DFT results

Within rev-vdW-DF2, SiClOC(CH3)(CHC(CH3)(O)) adsorbed on Sc/Si-terminated ScSi(010) (axes c < a < b) (remark: the program warned about an electronic state) is found to have a shortest bond from adsorbate C to surface Sc of 2.44 Å, a shortest bond from adsorbate O to surface Sc of 2.01 Å, a shortest bond from adsorbate Si to surface Si of 2.49 Å, a shortest bond from adsorbate Si to surface Sc of 2.60 Å, a shortest bond from adsorbate Cl to surface Sc of 2.59 Å and a longest C-C bond length within the adsorbate of 1.52 Å.